DFT results

Calculations on cubic CeOs4P12 (cerium osmium phosphide) (space group #204) with B3LYP yield an enthalpy of formation of -0.63 eV atom⁻¹.
Calculations on sulvanite NbCu3S4 with vdW-DF3-opt2 yield an enthalpy of formation of -0.62 eV atom⁻¹.
Calculations on rock salt MnO (space group #225) with rev-vdW-DF2 yield an enthalpy of formation of -1.39 eV atom⁻¹. As measured, MnO (Fm-3m) has a formation enthalpy of -385 kJ/mol, or -2 eV/atom (cubic, 298 K).
Calculations on goslarite (ZnSO4·7H2O) with revPBE+D3 yield an enthalpy of formation of -1.08 eV atom⁻¹. Experiment gives ZnSO4·7H2O (P212121) a formation enthalpy of -3077 kJ/mol for ZnSO4(H2O)7, or -1.181 eV/atom (orthorhombic).
Calculations on monoclinic Na2Zn3Se4O12 (space group #15) with LAK yield an enthalpy of formation of -1.38 eV atom⁻¹.
Calculations on orthorhombic Cs2Sb (cesium antimonide) (space group #62) with r2SCAN, corrected for spin-orbit coupling yield an enthalpy of formation of -0.59 eV atom⁻¹.
Calculations on SrTa2O6 (space group Pnma) with MS2 yield an enthalpy of formation of -3.07 eV atom⁻¹.
Calculations on CsCl-type PdLu with GGA-PBE yield an enthalpy of formation of -0.91 eV atom⁻¹.